We ran PET-MAD-S 1.6 (machine-learned potential) on AsGaInSb [R3m] and found that its volume is 29 Å³/atom.
We ran PBEsol on tantalum vanadium germanide (Ta<sub>3</sub>V<sub>7</sub>Ge<sub>6</sub>) [P-62m] ((10-10) in-plane biaxial strain of +3%) and found that its computed band gap is 0.0 eV.
When zirconium niobium chloride (ZrNbCl<sub>6</sub>) [Fm-3m] is calculated with PBEsol, the lattice constant a is 9.764 Å, the density is 2.832 g/cm³ and the mean distance to the nearest neighbour is 2.421 Å.
When indium aluminum phosphide (In<sub>6</sub>AlP<sub>7</sub>) [I-4m2] is calculated with MACE-MPA-0 (machine-learned potential), the bulk modulus is 72 GPa.
When Al<sub>3</sub>As<sub>5</sub>In<sub>3</sub>P [P3m1] is calculated with LDA, the volume is 24 Å³/atom.
When manganese platinum antimonide (MnPtSb) [P4<sub>2</sub>/mmc] is calculated with PET-OMat-S (machine-learned potential), the energy relative to the F-43m order is 138.1 meV/atom.
When calcium aluminum manganese oxide (Ca<sub>4</sub>Al<sub>2</sub>Mn<sub>2</sub>O<sub>11</sub>) [P4/mmm] is calculated with r2SCAN (remark: not the ground state; doubtful: it includes the strain energy of another functional's geometry), the formation energy is -2.9 eV/atom.
We ran HSE06@PBE on AsNa<sub>6</sub>PSe<sub>8</sub> [P-4] ((001) in-plane biaxial strain of +1.5%) and found that its computed band gap is 1.5 eV.
We ran PBE on CuFMgN [P3m1] and found that its density of states within about 0.2 eV of the Fermi level is 1.197 states/eV per atom and its mean Fermi velocity is 1.184 10⁵ m/s.
We ran LDA on beryllium cadmium oxide (Be<sub>5</sub>CdO<sub>6</sub>) [Cm] (remark: doubtful) and found that its hole mass (harmonic mean over directions) is 1.833 m_e.
When C<sub>2</sub>GeNb [P3m1] is calculated with WC, the computed band gap is 0.0 eV.
When 2H-silicon carbide [P6<sub>3</sub>mc] (uniaxial strain ∥ [0001]: -1.5%, transverse dimensions constant) is calculated with r2SCAN, the mean distance to the nearest neighbour is 1.876 Å, the shortest distance from Si to its first shell of neighbours is 1.876 Å and the longest distance from Si to its first shell of neighbours is 1.877 Å.
We ran PBE on magnesium telluride (MgTe) [P6<sub>3</sub>mc] (pressure: 3 GPa) and found that its volume is 32 Å³/atom.
We ran r2SCAN on FeNbAs2Cl2 [P-6m2] (spins alternating (10-10) planes) and found that its net magnetic moment is 0.0 μB/atom.
We ran r2SCAN on tantalum niobium vanadium nitride (Ta<sub>2</sub>Nb<sub>5</sub>VN<sub>8</sub>) [P3m1] (pressure: 3 GPa) and found that its lattice constant a is 3.131 Å, its lattice constant c is 23.74 Å, its density is 8.152 g/cm³, its mean distance to the nearest neighbour is 1.948 Å, its shortest distance from V to its first shell of neighbours is 1.846 Å and its longest distance from V to its first shell of neighbours is 1.911 Å.
We ran PBEsol on PZT 50/50 (Pb<sub>2</sub>ZrTiO<sub>6</sub>) [P4mm] (+2.4% biaxial strain parallel to (001), zero out-of-plane strain) and found that its hole mass (harmonic mean over directions) is 0.577 m_e.
When dimolybdenum nitride (Mo<sub>2</sub>N) [R-3m] ((0001) in-plane biaxial strain of -1.5%) is calculated with PET-OMat-S (machine-learned potential), the energy relative to the unstrained cell is 6.783 meV/atom and the mean in-plane stress, positive in tension is -5.910 GPa.
We ran r2SCAN on TaCrMoC3 [P3m1] (-2% biaxial strain in the (0001) plane) and found that its net magnetic moment is 0.3 μB/atom.
When an isolated sheet of HfSSe is calculated with vdW-DF-C09 (remark: doubtful), the ionization energy is 5.7 eV.
As measured, Sn3N4 (γ, spinel, Fd-3m) has a shear modulus of 64 GPa (nanoindentation). When β-Sn3N4 [P63/m] is calculated with PET-OMat-S (machine-learned potential), the shear modulus (Hill average) is 29.66 GPa, the Young's modulus (Hill average) is 81.61 GPa, the elastic constant C11 is 148.2 GPa, the elastic constant C12 is 99.39 GPa, the elastic constant C13 is 64.47 GPa and the elastic constant C33 is 240.3 GPa.
We ran GFN1-xTB (tight binding) on Nb2Mo2SSe7 [P3m1] and found that its volume is 18 Å³/atom.
When beryllium zinc cadmium oxide (Be<sub>2</sub>ZnCdO<sub>4</sub>) [Pm] (-1% [100] uniaxial strain) is calculated with MACE-MPA-0 (machine-learned potential), the energy relative to the unstrained cell is 0.467 meV/atom and the uniaxial stress, positive in tension is -1.512 GPa.
When B<sub>5</sub>N<sub>6</sub>Sc [P3m1] is calculated with r2SCAN+D3(BJ) (remark: doubtful), the density of states within about 0.4 eV of the Fermi level is 0.098 states/eV per atom.
We ran HSE06 on a sheet of GeSc2Se4 (-0.75% biaxial strain in its plane) and found that its computed band gap is 0.6 eV.